Computed values

Q: What does optB88-vdW//rev-vdW-DF2 give for CH2CNHC* → CH2CNC* + H* on Rh(111) (remark: not checked against measurements)?
A: The reaction energy (each species adsorbed separately) is -0.01 eV.

Q: What does rev-vdW-DF2 give for SiF$_2$_ads → SiF_ads + F_ads on silicon-terminated tetragonal WSi$_2$(112) (remark: not checked against measurements; the surface itself rearranges)?
A: The reaction energy (each species adsorbed separately) is -0.10 eV.

Task: estimate the optB88-vdW//rev-vdW-DF2 result for the reaction HF* + O* → OH* + F* on Al-terminated θ-CuAl2(001) (remark: not checked against measurements).
Answer: reaction energy (each species adsorbed separately) -0.96 eV

Q: What does r2SCAN+rVV10 give for the reaction O-H* + O-BCl2* → (O)2BCl* + HCl (later ligand exchange; following O-H* + BCl3 → O-BCl2* + HCl; the grafted B is bonded to one O and one OH of the surface) on amorphous InGaZnO$_4$ with 6.9 OH/nm² (A = 1.16 nm² per surface cell) (remark: not checked against measurements; one patch of a glass that a learned potential made; the initial surface has a lower form)?
A: The reaction energy (to the separated products) is 0.58 eV and the reaction energy (to the adsorbed products, before desorption) is 0.04 eV.

Q: What does ωB97M-V//r2SCAN+rVV10 give for the reaction O-[C6H11]* + Hf(NMe2)4 → O-Hf(NMe2)3* + [C6H11]NMe2 (Hf(NMe2)4 = tetrakis(dimethylamido)hafnium) at a full inhibitor layer of 3-hexyne (bound by hexyne + H* → C6H11*; 2.5 per nm²) on amorphous HfO2 with 6.7 OH per nm² (1.19 nm² cell) (remark: not checked against measurements; one patch of a glass that a learned potential made)?
A: The reaction energy (from the separated reactants to the adsorbed products) is -1.08 eV.

Q: What does optB88-vdW//rev-vdW-DF2 give for the reaction Mo(NH)Br4* → MoBr4* + NH* on Mo/N-terminated β-Mo2N(001) (remark: this method puts whole depositions too far uphill)?
A: The reaction energy (each species adsorbed separately) is -0.78 eV.

Task: estimate the optB88-vdW//rev-vdW-DF2 result for the elementary step Mo(cyclo[C(CH$_2$CH$_2$)CHCHCHCH])(ads) → Mo(ads) + cyclo[C(CH$_2$CH$_2$)CHCHCHCH](ads) on the Mo(110) surface (remark: this method puts whole depositions too far uphill).
Answer: reaction energy (each species adsorbed separately) -0.26 eV

Task: estimate the rev-vdW-DF2 result for scission of chemisorbed SiH$_2$I$_2$ into adsorbed SiH$_2$I and adsorbed I on CsCl-type RuSi(110) with Ru/Si termination (remark: not checked against measurements).
Answer: reaction energy (each species adsorbed separately) -0.68 eV

Q: What does optB88-vdW//rev-vdW-DF2 give for the reaction Ru(tmm)(CO)2* → Ru(CO)2* + tmm* on Ru(10-15) (tmm: trimethylenemethane) (remark: this method puts whole depositions too far uphill)?
A: The reaction energy (each species adsorbed separately) is -0.16 eV.

Task: estimate the optB88-vdW//rev-vdW-DF2 result for the Langmuir–Hinshelwood step WOCl$_4$* + BH$_2$* → WOCl$_3$* + BH$_2$Cl* on W(110) (remark: this method puts whole depositions too far uphill).
Answer: reaction energy (each species adsorbed separately) -0.43 eV

Task: estimate the optB88-vdW//rev-vdW-DF2 result for the reaction AlH(acac)* → Al(acac)* + H* on Cu(111) (acac: acetylacetonate) (remark: this method puts whole depositions too far uphill).
Answer: reaction energy (each species adsorbed separately) 0.01 eV

Task: estimate the r2SCAN on r2SCAN+rVV10 geometries result for the reaction Si-CH3 + HF → Si-F + CH4 of one molecule with one Si-CH3 bond in organosilicate glass (SiCOH) with two methyl groups to three Si (modelled as Si27C18O45H54) (at one 1.83 Å bond picked as typical, with the attacked Si bonded to 3 O and 1 C, and the leaving C to 3 H and 1 Si at angles of 110°, 110° and 113° to the bond) (remark: the same calculation in r2SCAN+rVV10 missed its lab check on reaction energies; the glass is a bond-switching model).
Answer: reaction energy (from the free gas and the empty glass, with the by-product removed to the gas, negative if favourable) -1.68 eV

Q: What does rev-vdW-DF2//r2SCAN+rVV10 give for the reaction O-H* + GaMe3 → O-GaMe2* + CH4 (GaMe3 = trimethylgallium) on amorphous SiO$_2$ with 4.1 OH/nm² (A = 1.45 nm² per cell) (remark: not checked against measurements; one patch of a glass that a learned potential made; the slab has a lower form)?
A: The reaction energy (from the separated reactants to the adsorbed products) is -1.67 eV, the reaction energy (from the separated reactants to the separated products) is -1.60 eV and the desorption energy of the gaseous product is 0.07 eV.

Q: What does rev-vdW-DF2 give for the elementary step Ti(CH$_3$CH(CH$_2$)CH$_3$)Br$_3$* → TiBr$_3$* + CH$_3$CH(CH$_2$)CH$_3$* over γ-TiAl(110) with Al termination (remark: this method puts whole depositions too far uphill)?
A: The reaction energy (each species adsorbed separately) is 0.22 eV.

Q: What does r2SCAN+rVV10 give for the reaction [C4H11O3Si]* + Mo(CO)6 → [C4H11O3Si]Mo(CO)5* + CO at a full inhibitor layer of butyltrihydroxysilane (bound by Si(nBu)(OH)3 + NH2* → SiC4H11O3* + NH3; 3.4 per nm²) on a-Si$_3$N$_4$ with 4.3 NH$_2$/nm² and 4.3 NH/nm² (A = 1.16 nm² per cell) (remark: not checked against measurements; its edge-sharing tetrahedra may be unusually reactive; one patch of a glass that a learned potential made; the separated products may be too high; the slab has a lower form)?
A: The reaction energy (from the separated reactants to the separated products) is 1.28 eV.

Task: estimate the HSE06-D3(BJ)//r2SCAN+rVV10 result for the ligand transfer O* + SOCl2 → O-SOCl* + Cl*, which hands Cl to a top Mg atom (originally bonded to 5 O) on pristine MgO(100) surface (surface area of 1.41 nm² per cell) (remark: not checked against measurements; the ligand ends on another atom).
Answer: reaction energy (from the separated reactants to the product) -1.40 eV

Q: What does RPBE//rev-vdW-DF2 give for dissociation of adsorbed PH$_3$ into PH$_2$* and H* on Si-terminated Mo$_3$Si(110) (remark: not checked against measurements)?
A: The reaction energy (each species adsorbed separately) is 0.27 eV.

Task: estimate the r2SCAN+rVV10//rev-vdW-DF2 result for the reaction Al(EtCp)(CH3)* → Al(CH3)* + (EtCp)* on Al-terminated RuAl(100) (remark: this method puts whole depositions too far uphill).
Answer: reaction energy (each species adsorbed separately) 0.60 eV

Q: What does RPBE//r2SCAN+rVV10 give for the reaction Mo(C6H6)2 → C12H11Mo* + H* (by C-H scission, on the surface's metal atoms) on pristine TiN(100) (A = 1.16 nm² per cell) (remark: not checked against measurements; a structure isn't fully relaxed)?
A: The reaction energy (from the separated reactants to the adsorbed products, with the surface annealed) is 0.05 eV.

Q: What does RPBE//r2SCAN+rVV10 give for the reaction SiH2Cl* → SiH2* + Cl* (decomposition of an adsorbed fragment; the group's Cl moves to a surface Si atom that is three or more bonds from its site, and its Si atom bonds to a surface Si atom that is two bonds from its site) at the two atoms of one dimer (Si-SiH2Cl and Si-Cl) on otherwise clean Si(001)-(2×1) surface (A = 2.36 nm² per surface cell) (remark: not checked against measurements; a state with two lone dangling bonds may have a lower, spin-polarized form)?
A: The reaction energy is -0.28 eV.

Q: What does PBE0-D3(BJ) on r2SCAN+rVV10 geometries give for the reaction B-C + NH3 → B-NH2 + H-C of one molecule with one B-C bond in amorphous SiBCN with 8% H (modelled as Si28B24N54C8H10) (at one 1.62 Å bond picked as typical, with the attacked B bonded to 2 N and 1 C, and the leaving C to 3 B and 1 Si at angles of 104°, 113° and 133° to the bond) (remark: the same calculation in r2SCAN+rVV10 missed its lab check on reaction energies; the glass is a bond-switching model; this glass's gap and easiest reactions may be those of defects)?
A: The reaction energy (from the free gas and the empty glass, negative if favourable) is -0.58 eV.

Q: What does rev-vdW-DF2 give for the reaction CH2OH* → CH2* + OH* on Si/Ti-terminated Ti5Si3(0001) (remark: not checked against measurements; the program warned about an electronic state)?
A: The reaction energy (each species adsorbed separately) is -2.11 eV.

Q: What does r2SCAN on r2SCAN+rVV10 geometries give for the reaction Al-O + H2O → Al-OH + H-O of one molecule with one Al-O bond in MgAl$_2$O$_4$ (amorphous) (min. found across such bonds) (remark: the same calculation in r2SCAN+rVV10 missed its lab check on reaction energies; a learned potential made the glass; the search is unsure in glasses with a metal; the attacked bond doesn't fully break; includes a lasting rearrangement of the glass)?
A: The reaction energy (from the free gas and the empty glass, negative if favourable) is -1.02 eV.

Task: estimate the rev-vdW-DF2 result for the bond-breaking step that turns adsorbed CH$_2$OH into adsorbed HCHO plus hydrogen adatom on Al/Co-terminated CoAl(110) (remark: not checked against measurements).
Answer: reaction energy (each species adsorbed separately) -0.96 eV

Q: What does r2SCAN+rVV10//rev-vdW-DF2 give for the reaction Al(N(CH3)2)2* + RhF6* → Al(N(CH3)2)2F* + RhF5* on Al/Rh-terminated RhAl(110) (remark: this method puts whole depositions too far uphill)?
A: The reaction energy (each species adsorbed separately) is -4.36 eV.

Task: estimate the rev-vdW-DF2 result for the reaction CH3C* → CH3* + C* on Sc/Si-terminated ScSi(010) (axes c < a < b) (remark: not checked against measurements; the program warned about an electronic state).
Answer: reaction energy (each species adsorbed separately) 0.41 eV

Task: estimate the RPBE//rev-vdW-DF2 result for the decomposition of adsorbed SiH$_2$OC(CH$_3$)(CHC(CH$_3$)(O)) to adsorbed acetylacetonate and adsorbed SiH$_2$ on the silicon-terminated (011) surface of IrSi (indexed with b < a < c) (acac: acetylacetonate) (remark: not checked against measurements).
Answer: reaction energy (each species adsorbed separately) 0.72 eV

Q: What does r2SCAN+rVV10//rev-vdW-DF2 give for the reaction CO* → C* + O* on N-terminated ε-TaN(10-11) (remark: not checked against measurements)?
A: The reaction energy (each species adsorbed separately) is -1.44 eV.

Q: What does r2SCAN+rVV10//rev-vdW-DF2 give for the reaction Rh(acac)* → Rh(CH3C(O)CHC(CH2)O)* + H* on Si-terminated MnP-type RhSi(011) (axes b < a < c) (acac: acetylacetonate) (remark: this method puts whole depositions too far uphill)?
A: The reaction energy (each species adsorbed separately) is 0.53 eV.

Task: estimate the optB88-vdW//rev-vdW-DF2 result for the TiSi$_2$(131) surface step SiBrI(ad) → SiI(ad) + Br(ad) (Strukturbericht C54, Si/Ti-terminated, cell edges a < b < c) (remark: not checked against measurements; a bond is so stretched that an adsorbate may be little more than its pieces; the surface itself rearranges).
Answer: reaction energy (each species adsorbed separately) 0.05 eV

Task: estimate the rev-vdW-DF2 result for the reaction Al(CH3)* → Al* + CH3* on Al/Sc-terminated Al3Sc(111) precovered with 9.5 C per nm² (in-plane cell area 1.16 nm²) (remark: this method puts whole depositions too far uphill; the surface itself rearranges; the layer rearranges into a higher form than its reference, and a lower one may exist; the layer rearranges into a lower form than its reference; an adsorbed state may be short-lived; the layer has a lower arrangement that the search missed; may include a further rebuilding of the surface; the products may have a lower form, or attract).
Answer: reaction energy (each species adsorbed separately) 1.19 eV

Q: What does rev-vdW-DF2 give for dissociation of adsorbed CCHC into CCC* and H* on Al-terminated Al$_3$Ta(110) (remark: not checked against measurements)?
A: The reaction energy (each species adsorbed separately) is 0.07 eV.